G0W0@ωB97X-D3(BJ)//ωB97X-D3(BJ) gives gaseous AlMeBr2 (name: dibromo(methyl)aluminium) (remark: not checked against measurements) a binding energy of occupied level 2 (counted from the highest, with levels of like energy grouped) of 10.9 eV, a binding energy of occupied level 3 (counted from the highest, with levels of like energy grouped) of 11.1 eV, a binding energy of occupied level 4 (counted from the highest, with levels of like energy grouped) of 11.6 eV, a binding energy of occupied level 5 (counted from the highest, with levels of like energy grouped) of 12.1 eV, a binding energy of occupied level 6 (counted from the highest, with levels of like energy grouped) of 12.4 eV and a binding energy of occupied level 7 (counted from the highest, with levels of like energy grouped) of 14.6 eV.
transition-state theory on rev-vdW-DF2//r2SCAN+rVV10 gives the etch step Br2(g) → Br (on a further Ge) + Br (on the site's own Ge), with the surface's Ge-Ge and Ge-Ge parted, and Ge-H formed (the first reaction of Br2 near the Ge-Ge chain bond of (*Ge)(*GeH)2GeH) on Ge(110) with a single hydrogen atom chemisorbed on each first-layer germanium atom (periodic slab with a lateral area of 1.36 nm²) (remark: r2SCAN+rVV10 missed its lab check on barriers; another bond may react more easily) a log10 of the rate of crossing the barrier in s⁻¹ (from the gas at 1 Torr, per free site, 25 °C) of -2.0, a log10 of the rate of crossing the barrier in s⁻¹ (from the gas at 1 Torr, per free site, 250 °C) of 0.2, a log10 of the rate of crossing the barrier in s⁻¹ (from the gas at 1 Torr, per free site, 600 °C) of 1.5, a log10 of the rate constant of crossing the barrier in s⁻¹ (from the adsorbed state, 25 °C) of 1.8, a log10 of the rate constant of crossing the barrier in s⁻¹ (from the adsorbed state, 250 °C) of 6.8 and a log10 of the rate constant of crossing the barrier in s⁻¹ (from the adsorbed state, 600 °C) of 9.4.
HSE06 hybrid DFT predicts that a complex of a sulfur dopant on an oxygen site and hydrogen in an interstitial position in monoclinic hafnia in P2_1/c, no. 14 (charge 0, spin 1/2, on the O site with 3 Hf at a mean 2.08 Å, about C1 symmetry, nucleus: H with 1 S at 1.84 Å and 2 Hf at 1.98 to 2.36 Å, part of the defect and with the most spin) (remark: this charge is never the stable one) has an isotropic ¹H hyperfine coupling a of 632 MHz, an axial ¹H hyperfine coupling b (A∥ = a + 2b) of 8.05 MHz, a net spin on the atom (in its Voronoi cell) of 0.369 electrons, a net s spin on the atom (in its PAW sphere) of 0.165 electrons and a net p spin on the atom (in its PAW sphere) of 0.002 electrons.
r2SCAN meta-GGA gives a freestanding 0.42 nm (110) film of zirconium trialuminide in I4/mmm, no. 139 (D0_23 structure, 3-layer slab, both surfaces Al-terminated) (remark: this method missed its lab check on elements' work functions; partly reconstructed from the ideal cut) a work function of 4.38 eV.
RPBE//r2SCAN+rVV10 predicts that the reaction Zr* + 4 F* + 4 CH4(g) → Zr vacancy + Zr(CH3)4(g) + 4 HF(g) at a top Zr atom (originally bonded to 6 F) on amorphous ZrF4 (lateral cell area of 1.39 nm²) (remark: r2SCAN+rVV10 missed its lab check on which materials etch; one site of one small amorphous model) has an overall reaction energy per atom removed of 11.11 eV.
DD-PBE0 on HSE06 geometries predicts that a complex of a fluorine dopant on an oxygen site and a zirconium dopant on an yttrium site in cubic yttria in Ia-3, no. 206 (charge +1, spin 1/2, on the Y site with 6 O at a mean 2.28 Å, about C1 symmetry, nucleus: Zr with 5 O at 2.06 to 2.25 Å, part of the defect and with the most spin) (remark: not checked against measurements) has a quadrupole coupling eQVzz/h of ⁹¹Zr of -82.5 MHz.
HSE06 ΔSCF gives an O atom (bonded to 1 H at 0.97 Å and 2 Hf at 2.15 to 2.26 Å; bonded to the added H; 4.7 Å into the amorphous HfO2 from the SiO2/HfO2 interface nearest the channel's lower face) at interstitial H (charge +1; 5.2 Å into the amorphous HfO2 from the SiO2/HfO2 interface nearest the channel's lower face) in a stack of HfO2/SiO2 on Si(110) (remark: atoms' shifts narrowly missed their lab check; one small model of the interface; includes a wider rearrangement of the stack; includes this model's interface dipole) a core-level O 1s binding-energy shift (relative to the mean line inside the amorphous SiO2 on the channel's upper face without the defect) of -0.14 eV.
rev-vdW-DF2 gives the reaction CH3CH(CH3)OH* → CH3CH(CH2)OH* + H* on Mo(110) precovered with 1.7 C6H6 per nm² (1.75 nm² cell) (remark: this method missed its lab check on clean surfaces' barriers; any barrier to entering the layer is left out) an energy of the transition state relative to the gas-phase reactant of 0.11 eV.
HSE06 on r2SCAN geometries gives an O atom (bonded to 3 Ga; 2.77 Å from the defect) at an O vacancy holding one H (charge +1; as H on metal; the missing O was bonded to 3 Ga; nearest metals Ga at 1.9 Å, Ga at 2.0 Å, Ga at 2.3 Å, Ga at 3.4 Å and Ga at 3.4 Å) in amorphous Ga-Zn oxide (Ga:Zn = 5:1) (remark: such values missed their lab check; a learned potential made the glass) a quadrupole coupling C_Q of ¹⁷O of 5.31 MHz.
ωB97M-V/C-PCM//B3LYP-D4 predicts that aqueous Si–N hydrolysis (cluster: Si(NH2)3-NHBH2, model for: SiBN, reagent: H2O, assisting species: H3PO4) (associative attack at 1 molar etchant, with 3 more water molecules included explicitly) (remark: this method missed its lab check) has a Gibbs energy of the reactant complex relative to the separated reactants (25 °C) of -2.1 kJ/mol, a Gibbs energy of the first transition state relative to the separated reactants (Si-O forms, 25 °C) of 24.2 kJ/mol, a Gibbs energy of the first intermediate relative to the separated reactants (adduct, 25 °C) of -0.7 kJ/mol, a Gibbs energy of the second transition state relative to the separated reactants (2 H transfers, 25 °C) of -2.5 kJ/mol, a Gibbs energy of the second intermediate relative to the separated reactants (adduct, 25 °C) of -48.3 kJ/mol and a Gibbs energy of the third intermediate relative to the separated reactants (adduct, 25 °C) of -22.6 kJ/mol.
transition-state theory with Eckart tunneling on PW6B95-D3(BJ)//ωB97X-D3(BJ) predicts that the gas-phase protolysis Ti(N(CH3)2)3Cp + N2H4 → Ti(N(CH3)2)3(NH2NH) + CpH (remark: the same calculation in ωB97M-V missed its lab check on rates; part of the path wasn't followed, so the barrier may be higher) has a log10 of the rate constant in cm³ molecule⁻¹ s⁻¹ (100 °C, high-pressure limit) of -26.8, a log10 of the rate constant in cm³ molecule⁻¹ s⁻¹ (200 °C, high-pressure limit) of -24.4, a log10 of the rate constant in cm³ molecule⁻¹ s⁻¹ (300 °C, high-pressure limit) of -22.7 and a log10 of the rate constant in cm³ molecule⁻¹ s⁻¹ (400 °C, high-pressure limit) of -21.5.
r2SCAN+rVV10 gives a C atom (in CH3; bonded to 3 H, and to 3 Cu of the surface) of the adsorbed product of the step NMe2* → NMe* + CH3* (earlier: NMe2 is adsorbed alone) on clean Cu(111) (coverage 1.14 × 10¹⁴ cm⁻²) (remark: the product may have lower forms) a bond length C-H of 1.10 Å, a shortest bond length C-Cu (to the surface) of 2.19 Å, a longest bond length C-Cu (to the surface) of 2.22 Å and a height above the adsorbate-free surface's top heavy atom of 1.7 Å.